Calculated properties

compound & space group & case & functional & remark & result \\
\hline
amorphous InGaZnO4 of low density (5.53 g/cm³) & - & Ga atom (with a share of the trapped electrons; neighbours O at 1.81, 1.83 and 1.97 Å; nearest metal Ga at 2.46 Å; 2.46 Å from the defect) at interstitial H (charge -1; as a hydroxyl; nearest metals Zn at 2.4 Å, Ga at 2.5 Å, In at 2.5 Å, In at 2.8 Å and Ga at 3.2 Å) & r²SCAN ΔSCF & not checked against measurements; a learned potential made the glass; metals trap two of the electrons, and in HSE06 such forms are almost never as stable as charge +1; includes a lasting rearrangement of the glass; without the cell's charged background, about 0.2 eV higher per unit of positive charge & Ga 2p XPS binding energy shift vs. the mean over Ga atoms in the defect-free film -0.23 eV \\
amorphous In-Ga-Zn oxide (In:Ga:Zn = 1:3:6) & - & Ga atom (neighbours O at 1.82, 1.89 and 1.90 Å; H at 1.55 Å; nearest metal Zn at 2.90 Å; 1.55 Å from the defect) at an O vacancy holding one H (charge +1; as H on metal; the missing O was bonded to 2 Ga and 1 Zn; nearest metals Ga at 1.8 Å, Zn at 2.3 Å, Ga at 2.3 Å, Zn at 3.1 Å and Ga at 3.1 Å) & HSE06 ΔSCF on r²SCAN geometries & not checked against measurements; a learned potential made the glass; without the cell's charged background, about 0.2 eV higher per unit of positive charge & Ga 2p XPS binding energy shift vs. the mean over Ga atoms in the defect-free film -0.14 eV \\
zinc blende gallium monoarsenide & - & substitutional Sn on the Ga site (SnGa), charge +1, atom: Ga with 4 As at 2.44 to 2.47 Å, 4.1 Å from the defect & r²SCAN ΔSCF & such values missed their lab check, which had only other elements; one k-point can split like atoms by about 0.3 eV & Ga 2p core-level shift relative to the perfect crystal 0.26 eV; initial-state term of ΔE$_{B}$(Ga 2p) (defective minus perfect crystal) 0.27 eV; final-state relaxation contribution to the Ga 2p BE shift from the perfect-lattice value -0.01 eV \\
glassy Ga$_{2}$O$_{3}$ & - & Ga atom (with a share of the trapped electrons; neighbours O at 1.87, 1.91 and 1.95 Å; nearest metal Ga at 2.52 Å; 1.26 Å from the defect) at an O vacancy (charge 0; the missing O was bonded to 3 Ga; nearest metals Ga at 1.3 Å, Ga at 1.7 Å, Ga at 2.4 Å, Ga at 3.3 Å and Ga at 3.7 Å) & r²SCAN ΔSCF & not checked against measurements; a learned potential made the glass & Ga 2p XPS binding energy shift vs. the mean over Ga atoms in the defect-free film -0.26 eV \\
amorphous Ga-Zn mixed oxide with a molar Ga-to-Zn ratio of 2:1 & - & Ga atom (with a share of the trapped electrons; neighbours O at 1.90, 1.98, 2.03 and 2.18 Å; nearest metal Ga at 2.53 Å; 1.55 Å from the defect) at an O vacancy holding one H (charge -1; as H on metal; the missing O was bonded to 3 Ga; nearest metals Ga at 1.4 Å, Ga at 1.6 Å, Ga at 2.2 Å, Ga at 3.4 Å and Zn at 3.4 Å) & HSE06 ΔSCF on r²SCAN geometries & not checked against measurements; a learned potential made the glass; metals trap two of the electrons, and in HSE06 such forms are almost never as stable as charge +1; without the cell's charged background, about 0.2 eV higher per unit of positive charge & Ga 2p XPS binding energy shift vs. the mean over Ga atoms in the defect-free film -0.46 eV \\
amorphous In-Ga-Zn oxide (In:Ga:Zn = 2:1:2) & - & Ga atom (with a share of the trapped electrons; neighbours O at 1.87, 1.92 and 2.12 Å; nearest metal In at 2.72 Å; 1.56 Å from the defect) at an O vacancy holding one H (charge -1; as H on metal; the missing O was bonded to 3 In and 1 Ga; nearest metals Ga at 1.6 Å, In at 2.2 Å, In at 2.4 Å, In at 2.5 Å and Ga at 3.4 Å) & r²SCAN ΔSCF & not checked against measurements; a learned potential made the glass; it may ionize in a larger cell; metals trap two of the electrons, and in HSE06 such forms are almost never as stable as charge +1; includes a lasting rearrangement of the glass; without the cell's charged background, about 0.2 eV higher per unit of positive charge & Ga 2p XPS binding energy shift vs. the mean over Ga atoms in the defect-free film -0.39 eV \\
amorphous phase of In-Ga-Zn-O with 3:1:2 cation stoichiometry & - & Ga atom (with a share of the trapped electrons; neighbours O at 1.85, 1.88 and 1.90 Å; nearest metal In at 2.55 Å; 1.7 Å from the defect) at an O vacancy (charge 0; the missing O was bonded to 1 In, 1 Ga and 2 Zn; nearest metals Ga at 1.7 Å, In at 1.9 Å, Zn at 2.4 Å, Zn at 2.9 Å and Zn at 2.9 Å) & LAK ΔSCF on r²SCAN geometries & not checked against measurements; a learned potential made the glass; includes a lasting rearrangement of the glass & Ga 2p XPS binding energy shift vs. the mean over Ga atoms in the defect-free film -0.25 eV \\
amorphous In-Ga mixed oxide with a molar In-to-Ga ratio of 1:1 & - & Ga atom (with a share of the trapped electrons; neighbours O at 1.86, 1.88 and 2.01 Å; nearest metal In at 2.70 Å; 1.6 Å from the defect) at an O vacancy (charge 0; the missing O was bonded to 1 In and 2 Ga; nearest metals Ga at 1.6 Å, In at 1.6 Å, Ga at 2.7 Å, Ga at 3.0 Å and In at 3.2 Å) & HSE06 ΔSCF on r²SCAN geometries & not checked against measurements; a learned potential made the glass & Ga 2p XPS binding energy shift vs. the mean over Ga atoms in the defect-free film -1.11 eV \\
amorphous In-Ga-Zn oxide (In:Ga:Zn = 1:1:4) & - & Ga atom (neighbours O at 1.81, 1.85, 1.88 and 1.96 Å; nearest metal Zn at 2.95 Å), defect-free, quenched sample 4 & LAK ΔSCF on r²SCAN geometries & not checked against measurements; a learned potential made the glass & Ga 2p XPS binding energy shift vs. the mean over Ga atoms in the defect-free film 0.47 eV \\
a-SiO$_{2}$-coated a-InGaZnO$_{4}$ (model structure 2) & - & Ga atom (bonded to 3 O at 1.80 to 1.83 Å and 1 F at 1.86 Å; bonded to the added F; 3.6 Å into the amorphous InGaZnO4 from the interface) at an O vacancy with added 2 F (charge 0; 2.9 Å into the amorphous InGaZnO4 from the interface) in a stack & r²SCAN ΔSCF on HSE06 geometries & atoms' shifts narrowly missed their lab check; one small model of the interface; includes a wider rearrangement of the stack & Ga 2p binding energy shift relative to the average inside the defect-free amorphous InGaZnO$_{4}$ 0.30 eV \\
HfO$_{2}$ film on the GaAs(110) substrate & - & Ga atom (bonded to 4 As at 2.47 to 2.49 Å; 2.8 Å into the GaAs from the interface) in a stack & PBEsol ΔSCF on HSE06 geometries & atoms' shifts narrowly missed their lab check; one small model of the interface & ΔE$_{B}$(Ga 2p) referenced to the average line position inside the GaAs -0.02 eV; Ga 2p BE shift due to initial-state effects, relative to the average BE inside the GaAs -0.08 eV; screening contribution to the Ga 2p binding energy shift relative to the average in the GaAs interior 0.06 eV \\
amorphous In-Ga mixed oxide with a molar In-to-Ga ratio of 1:2 & - & Ga atom (neighbours O at 1.89, 1.91 and 2.02 Å; H at 1.79 Å; nearest metal In at 2.79 Å; 1.54 Å from the defect) at an O vacancy holding one H (charge -1; as H on metal; the missing O was bonded to 2 In and 1 Ga; nearest metals Ga at 1.5 Å, In at 2.0 Å, In at 2.4 Å, Ga at 3.0 Å and Ga at 3.4 Å) & r²SCAN ΔSCF & not checked against measurements; a learned potential made the glass; metals trap two of the electrons, and in HSE06 such forms are almost never as stable as charge +1; without the cell's charged background, about 0.2 eV higher per unit of positive charge & Ga 2p XPS binding energy shift vs. the mean over Ga atoms in the defect-free film -0.46 eV \\
wurtzite GaN & P63mc & Ge on Ga's site, charge +1, atom: Ga with 4 N at 1.93 to 1.99 Å, 3.2 Å from the defect & PBEsol ΔSCF on r²SCAN geometries & such values missed their lab check, which had only other elements & Ga 2p core-level shift relative to the perfect crystal 0.48 eV \\
amorphous SiO2 on β-Ga2O3(001) & - & Ga atom (bonded to 4 O at 1.82 to 1.89 Å; 4.6 Å into the β-Ga2O3 from the interface) in a stack & PBEsol ΔSCF on HSE06 geometries & atoms' shifts narrowly missed their lab check; one small model of the interface & Ga 2p core-level shift (CLS) referenced to the mean binding energy within the β-phase Ga$_{2}$O$_{3}$ 0.26 eV; initial-state part of the Ga 2p shift (relative to the mean line inside the β-Ga2O3) 0.26 eV; final-state (screening) part of the Ga 2p shift (relative to the mean line inside the β-Ga2O3) 0.00 eV \\
amorphous phase of In-Ga-Zn-O with 2:1:1 cation stoichiometry & - & Ga atom (neighbours O at 1.77, 1.86, 1.87 and 1.88 Å; nearest metal In at 2.76 Å; 2.41 Å from the defect) at an O vacancy (charge +2; the missing O was bonded to 2 In and 1 Ga; nearest metals In at 2.3 Å, Ga at 2.4 Å, In at 2.4 Å, In at 2.7 Å and Ga at 3.5 Å) & r²SCAN ΔSCF & not checked against measurements; a learned potential made the glass; includes a lasting rearrangement of the glass; without the cell's charged background, about 0.2 eV higher per unit of positive charge & Ga 2p XPS binding energy shift vs. the mean over Ga atoms in the defect-free film -0.14 eV \\
amorphous phase of In-Ga-Zn-O with 1:4:1 cation stoichiometry & - & metal with a share of the trapped electrons at an O vacancy holding one H (charge -1; with two electrons trapped on metals) & HSE06 ΔSCF on r²SCAN geometries & not checked against measurements; a learned potential made the glass; without the cell's charged background, about 0.2 eV higher per unit of positive charge; some sites may ionize in a larger cell; some sites include a lasting rearrangement of the glass; most sites are probably less stable than at charge +1 & avg. ΔBE(Ga 2p) (7 Ga sites, vs. mean Ga BE of the defect-free film) -0.60 eV; ΔE$_{B}$(Ga 2p) relative to the Ga average in the defect-free film (minimum of 7 Ga sites) -1.06 eV; Ga 2p BE shift vs. the defect-free film's Ga mean (highest of 7 sites occupied by Ga) 0.20 eV \\
alpha-aluminum(III) oxide & No. 167 & Ga–H defect pair (Ga$_{\mathrm{Al}}$–H$_{\mathrm{i}}$), charge -1, atom: Ga with 1 H at 1.58 Å and 6 O at 1.95 to 2.22 Å, part of the defect & r²SCAN ΔSCF & such values missed their lab check, which had only other elements & Ga 2p core-level binding energy shift relative to substitutional Ga on the Al site in charge state 0 -0.87 eV; Ga 2p BE shift due to initial-state effects, relative to the Ga-on-Al defect at q = 0 -0.62 eV; final-state relaxation contribution to the Ga 2p BE shift (reference: Ga on the Al sublattice at charge 0) -0.25 eV \\
amorphous phase of In-Ga-Zn-O with 1:2:1 cation stoichiometry & - & Ga atom (neighbours O at 1.84, 1.85 and 1.92 Å; H at 1.58 Å; nearest metal Zn at 3.00 Å; 1.58 Å from the defect) at interstitial H (charge -1; as H on metal; nearest metals Ga at 1.6 Å, Zn at 2.1 Å, Ga at 2.7 Å, Ga at 3.1 Å and Ga at 3.2 Å) & r²SCAN ΔSCF & not checked against measurements; a learned potential made the glass; usually not the lowest form at this charge; includes a lasting rearrangement of the glass; without the cell's charged background, about 0.2 eV higher per unit of positive charge & Ga 2p XPS binding energy shift vs. the mean over Ga atoms in the defect-free film -0.61 eV \\
amorphous phase of In-Ga-Zn-O with 1:3:2 cation stoichiometry & - & Ga atom (neighbours O at 1.85, 1.95, 2.05 and 2.07 Å; H at 1.55 Å; nearest metal Ga at 3.06 Å; 1.55 Å from the defect) at interstitial H (charge -1; as H on metal; nearest metals Ga at 1.5 Å, Zn at 2.6 Å, Ga at 3.0 Å, Ga at 3.0 Å and Ga at 3.1 Å) & HSE06 ΔSCF on r²SCAN geometries & not checked against measurements; a learned potential made the glass; usually not the lowest form at this charge; without the cell's charged background, about 0.2 eV higher per unit of positive charge & Ga 2p XPS binding energy shift vs. the mean over Ga atoms in the defect-free film -0.39 eV \\
amorphous In-Ga oxide (In:Ga = 2:1) & - & Ga atom (with a share of the trapped electrons; neighbours O at 1.90, 1.91 and 1.99 Å; nearest metal In at 2.60 Å; 4.14 Å from the defect) at interstitial H (charge -1; as a hydroxyl; nearest metals In at 2.4 Å, In at 2.5 Å, In at 2.6 Å, Ga at 2.8 Å and In at 3.1 Å) & HSE06 ΔSCF on r²SCAN geometries & not checked against measurements; a learned potential made the glass; the structure isn't a minimum in HSE06; it may ionize in a larger cell; metals trap two of the electrons, and in HSE06 such forms are almost never as stable as charge +1; without the cell's charged background, about 0.2 eV higher per unit of positive charge & Ga 2p XPS binding energy shift vs. the mean over Ga atoms in the defect-free film -0.84 eV \\
zinc blende gallium monophosphide & No. 216 & substitutional N on the P site (NP), charge 0, atom: Ga with 1 N at 2.05 Å and 3 P at 2.40 Å, 2.1 Å from the defect & HSE06 ΔSCF on r²SCAN geometries & such values missed their lab check, which had only other elements & Ga 2p core-level shift relative to the perfect crystal 0.27 eV \\
amorphous Ga-Zn mixed oxide with a molar Ga-to-Zn ratio of 5:1 & - & Ga atom (neighbours O at 1.88, 1.93, 1.93 and 2.14 Å; H at 1.55 Å; nearest metal Ga at 2.88 Å; 1.55 Å from the defect) at an O vacancy holding one H (charge -1; as H on metal; the missing O was bonded to 3 Ga; nearest metals Ga at 1.6 Å, Ga at 1.8 Å, Ga at 2.1 Å, Ga at 3.4 Å and Ga at 3.4 Å) & HSE06 ΔSCF on r²SCAN geometries & not checked against measurements; a learned potential made the glass; metals trap two of the electrons, and in HSE06 such forms are almost never as stable as charge +1; without the cell's charged background, about 0.2 eV higher per unit of positive charge & Ga 2p XPS binding energy shift vs. the mean over Ga atoms in the defect-free film -0.82 eV \\